First-principles data

According to r2SCAN+rVV10, the band of the Si-O stretch of OH bonded to Si (mixed with the motion of the slab's own bonds; bend of OH bonded to Si; one mode per cell) at the reacting site after the step O-H* + SiHCl3 → O-SiHCl2* + HCl on amorphous SiO2 surface carrying 4.1 × 10¹⁴ OH/cm² (1.5 nm² cell) (remark: such values missed their lab check in r2SCAN+rVV10; one small patch, and a learned potential made the glass; the product may have lower forms; less sure, as it couples to atoms that were held) has a harmonic wavenumber of 954 cm-1 and a harmonic wavenumber with D in place of H of 927 cm-1.

At the rev-vdW-DF2 level, the band of the umbrella of SiH3 bonded to Si (2 modes per cell) at the reacting site after the step Si2H6(g) → SiH3* + SiH3* (at an adatom and the nearest rest atom (bare Si and bare Si)) on clean Si(111)-2×2 with adatoms (1.5 nm² cell) (remark: the product may have lower forms) shows a harmonic wavenumber (intensity-weighted mean) of 834 cm-1.